{"formula": "LuCu₄Ag", "sg": "#216", "xc": "DFT (LDA)", "shear modulus [GPa]": 55, "Young's modulus [GPa]": 147}